otherwise H-terminated Si(110), band of the symmetric Si-H stretch of SiH3 bonded to Ge (one mode per cell) at the reacting site after the step Si2H6(g) → SiH3* + SiH3* (at two bonded surface atoms (bare Si and bare Ge)), 1.3 nm² cell
functional: PBEsol
remark: not checked against measurements; the product may have lower forms
integrated IR absorption intensity per cell, polarised along the surface normal: 23 km/mol

bare Mo(110), band of the in-plane vibration of H bonded to three Mo (the highest in wavenumber of 3 such; one mode per cell) at the reacting site after the step SiH3* → SiH2* + H* (earlier: SiH4 dissociates at its bond to H), 1.1 nm² cell
functional: rev-vdW-DF2
remark: not checked against measurements; the product may have lower forms
integrated IR absorption intensity per cell, polarised along the surface normal: 0.2 km/mol

a-SiO2 surface at a coverage of 4.1 OH/nm², band of the O-H stretch of weakly hydrogen-bonded OH bonded to Si (one mode per cell) at the reacting site before the step O-H* + (O)2MoCl3* → (O)3MoCl2* + HCl (earlier: MoCl5 binds at O-H and loses Cl as HCl, then the grafted group loses Cl as HCl to another O-H), 1.5 nm² cell
functional: r2SCAN+rVV10
remark: not checked against measurements; one small patch, and a learned potential made the glass; noisy force constants
integrated IR absorption intensity per cell, polarised along the surface normal: 54 km/mol

Si0.5Ge0.5(100) with OH on the Si atom and H on the Ge atom of every dimer, alternating sides along the row, band of the Ge-H stretch of GeH bonded to three Si (one mode per cell) at the reacting site after the step O-H* + SiMe3(NMe2) → O-SiMe3* + HNMe2, 1.2 nm² cell
functional: PBEsol
remark: not checked against measurements; one random arrangement of the alloy; the product may have lower forms
integrated IR absorption intensity per cell, polarised along the surface normal: 15 km/mol

a-InGaZnO4 surface at a coverage of 6.9 OH/nm², band of the O-H stretch of weakly hydrogen-bonded OH bonded to Ga and In (one mode per cell) at the reacting site after the step O-H* + O-Si(SiCl3)Cl2* → (O)2Si(SiCl3)Cl* + HCl (earlier: Si2Cl6 binds at O-H and loses Cl as HCl; SiCl3 = trichlorosilyl), 1.2 nm² cell
functional: PBEsol
remark: not checked against measurements; one small patch, and a learned potential made the glass; another conformer than in r2SCAN+rVV10; a dipole slope is far from the other methods'; the product may have lower forms; rough, from few k-points
IIR per cell (in-plane, x + y): 150 km/mol

HfO2(-111) (monoclinic, hydroxylated, terminal OH 2.3/nm², bridging OH 2.3/nm²), band of the bend of OH bonded to two Hf (the lower in wavenumber of 2 such; 2 modes per cell) at the reacting site before the step O-H* + SiCl4 → O-SiCl3* + HCl, 1.3 nm² cell
functional: PBEsol
remark: not checked against measurements; rough, from few k-points
IIR per cell (in-plane, x + y): 270 km/mol

bare Ru(0001), band of the torsion of CH3 bonded to Si (mixed with the torsion of CH3 bonded to N; one mode per cell) at the reacting site after the step SiMe3* → SiMe2* + Me* (earlier: SiMe3(NMe2) dissociates at its bond to NMe2), 1.0 nm² cell
functional: PBEsol
remark: not checked against measurements; the product may have lower forms
integrated IR absorption intensity per cell, polarised along the surface normal: 0.3 km/mol

(0001) face of beta-Si3N4 carrying 6.0 NH2 sites and 6.0 NH sites per nm², band of the bend of CH bonded to two C and Ru (mixed with the C-C stretch of CH bonded to two C and Ru; the 2nd highest in wavenumber of 4 such; one mode per cell) at the reacting site after the step N-H* + Ru(EtCp)(dmpd) → N-Ru(EtCp)* + Hdmpd (dmpd = 2,4-dimethylpentadienyl), 1.5 nm² cell
functional: r2SCAN+rVV10
remark: not checked against measurements; the product may have lower forms
integrated IR absorption intensity per cell, polarised along the surface normal: 0.8 km/mol

hydroxylated alpha-Al2O3 (1-102) carrying 4.1 × 10¹⁴ terminal and 4.1 × 10¹⁴ bridging OH per cm², band of the O-H stretch of weakly hydrogen-bonded OH bonded to Al (one mode per cell) at the reacting site after the step O-H* + HfCl4 → O-HfCl3* + HCl, 1.2 nm² cell
functional: PBEsol
remark: not checked against measurements; the product may have lower forms
integrated IR absorption intensity per cell, polarised along the surface normal: 13 km/mol

bare rutile SnO2(110), band of the Mo-O stretch of O bonded to Mo and Sn (one mode per cell) at the reacting site after the step MoO2Cl2 → MoO2Cl* + Cl*, 1.3 nm² cell
functional: PBEsol
remark: not checked against measurements; the product may have lower forms; rough, from few k-points
IIR per cell (in-plane, x + y): 470 km/mol

pristine Ir(111), band of the antisymmetric C-H stretch of CH3 bonded to Ir (2 modes per cell) at the reacting site after the step Pt(MeCp)Me3 → Pt(MeCp)Me2* + Me*, 1.0 nm² cell
functional: PBEsol
remark: not checked against measurements; other bonds also changed, which the equation doesn't show; the product may have lower forms
integrated IR absorption intensity per cell, polarised along the surface normal: 0.1 km/mol

zinc-blende ZnS(110), with one H2S for each top Zn, a third of them split into SH and H, band of the rock of SH2 bonded to Zn (mixed with the wag of SH2 bonded to Zn; the higher in wavenumber of 2 such; one mode per cell) at the reacting site after the step S-H* + HfCl4 → S-HfCl3* + HCl, 1.2 nm² cell
functional: r2SCAN+rVV10
remark: not checked against measurements; the product may have lower forms
integrated IR absorption intensity per cell, polarised along the surface normal: 0.0 km/mol